rocksalt-structured MgO/BeO superlattice with (110) interfaces, alternating 7 and 1 cation planes, zero stress by HSE06 on r2SCAN+rVV10 geometries (remark: not checked against measurements) -> energy with respect to 0.875 rock-salt MgO + 0.125 wurtzite BeO 126.9 meV per formula unit